BiSbTe3 (P2/m, #10), Al interstitial defect (Al_{i}), an ordered alloy, with the pure elements as reservoirs | r2SCAN+rVV10 with HSE06 band edges (remark: an unsure finite-size correction; a lower state may be missing; not checked against measurements) | E_form (EF at midgap) 0.12 eV | energetically most favorable charge state, Fermi level halfway between VBM and CBM 3 e
HfZrO4 (Cmmm), Re on Zr's site, with the pure elements as reservoirs | rev-vdW-DF2 with HSE06 band edges (remark: not checked against measurements) | E_form (EF at midgap) 7.05 eV | energetically most favorable charge state, Fermi level halfway between VBM and CBM 1 e
InAl3As4 (P-43m, #215), Sn substituting for As (Sn_{As}), an ordered alloy, with the pure elements as reservoirs | HSE06 hybrid DFT (remark: not checked against measurements) | E_form (EF at midgap) 2.19 eV | energetically most favorable charge state, Fermi level halfway between VBM and CBM -1 e | ΔEf(q = +1) with the Fermi energy at the VBM 2.28 eV | ΔEf(q = 0) with the Fermi energy at the VBM 2.55 eV | ΔEf(q = -1) with the Fermi energy at the VBM 3.26 eV
2H-MoTe2 (P6_3/mmc, #194), Ca substituting for Mo (Ca_{Mo}), with the pure elements as reservoirs | r2SCAN+rVV10 with HSE06 band edges (remark: not checked against measurements) | E_form (EF at midgap) 0.57 eV | energetically most favorable charge state, Fermi level halfway between VBM and CBM -1 e
WO3 (P21/c), Cd on W's site, with the pure elements as reservoirs | r2SCAN with HSE06 band edges (remark: not checked against measurements) | E_form (EF at midgap) 10.27 eV | energetically most favorable charge state, Fermi level halfway between VBM and CBM 0.00 e
zinc-blende CdS, I substituting for S (I_{S}), with the pure elements as reservoirs | rev-vdW-DF2 with HSE06 band edges (remark: not converged with the cell's size; not checked against measurements) | E_form (EF at midgap) 0.22 eV | energetically most favorable charge state, Fermi level halfway between VBM and CBM 1 e
MgZnSe2 (P-4m2, #115), Ru interstitial defect (Ru_{i}), an ordered alloy, with the pure elements as reservoirs | r2SCAN+rVV10 with HSE06 band edges (remark: a lower state may be missing; not checked against measurements) | E_form (EF at midgap) 3.25 eV | energetically most favorable charge state, Fermi level halfway between VBM and CBM 1 e
MgZn3Se4 (P-43m, #215), Cr substituting for Mg (Cr_{Mg}), an ordered alloy, with the pure elements as reservoirs | r2SCAN with HSE06 band edges (remark: not checked against measurements) | E_form (EF at midgap) 2.25 eV | energetically most favorable charge state, Fermi level halfway between VBM and CBM 0.00 e
Mg3CdTe4 (P-43m, #215), N interstitial defect (N_{i}), an ordered alloy, with the pure elements as reservoirs | rev-vdW-DF2 with HSE06 band edges (remark: a lower state may be missing; not checked against measurements) | E_form (EF at midgap) 2.44 eV | energetically most favorable charge state, Fermi level halfway between VBM and CBM -1 e
Ga7AlAs8 (F-43m, #216), Cr substituting for Al (Cr_{Al}), an ordered alloy, with the pure elements as reservoirs | rev-vdW-DF2 with HSE06 band edges (remark: not checked against measurements) | E_form (EF at midgap) 2.13 eV | energetically most favorable charge state, Fermi level halfway between VBM and CBM 0.00 e
MgZnO2 (Pmc2_1, #26), N interstitial defect (N_{i}), an ordered alloy, with the pure elements as reservoirs | rev-vdW-DF2 with HSE06 band edges (remark: a lower state may be missing; not checked against measurements) | E_form (EF at midgap) 3.84 eV | energetically most favorable charge state, Fermi level halfway between VBM and CBM 1 e
rhombohedral perovskite LaAlO3, Zn interstitial defect (Zn_{i}), with the pure elements as reservoirs | HSE06 hybrid DFT (remark: a lower state may be missing; not checked against measurements) | E_form (EF at midgap) 5.83 eV | energetically most favorable charge state, Fermi level halfway between VBM and CBM 2 e | ΔEf(q = +2) with the Fermi energy at the VBM 0.35 eV | ΔEf(q = +1) with the Fermi energy at the VBM 4.66 eV | ΔEf(q = 0) with the Fermi energy at the VBM 9.54 eV | ΔEf(q = -1) with the Fermi energy at the VBM 14.59 eV
ferroelectric SrBi2Ta2O9, Al substituting for Ta (Al_{Ta}), with the pure elements as reservoirs | rev-vdW-DF2 with HSE06 band edges (remark: not checked against measurements) | E_form (EF at midgap) 2.79 eV | energetically most favorable charge state, Fermi level halfway between VBM and CBM -2 e
Al8SbAs7 (F-43m), interstitial Co, an ordered alloy, with the pure elements as reservoirs | rev-vdW-DF2 with HSE06 band edges (remark: a lower state may be missing; not checked against measurements) | E_form (EF at midgap) 1.78 eV | energetically most favorable charge state, Fermi level halfway between VBM and CBM 1 e
zircon-type HfSiO4, vanadium substituting for Si, with the pure elements as reservoirs | r2SCAN with HSE06 band edges (remark: not checked against measurements) | E_form (EF at midgap) 2.28 eV | energetically most favorable charge state, Fermi level halfway between VBM and CBM 0.00 e
InAl3P4 (P-43m, #215), Cl interstitial defect (Cl_{i}), an ordered alloy, with the pure elements as reservoirs | r2SCAN with HSE06 band edges (remark: a lower state may be missing; not checked against measurements) | E_form (EF at midgap) 1.78 eV | energetically most favorable charge state, Fermi level halfway between VBM and CBM 1 e